Crystal  Symmetry  Method  Calculated direct band gap [eV]
C₅H₁₁CoNO₇S  P2₁, No. 4  HSE06 hybrid DFT  4.79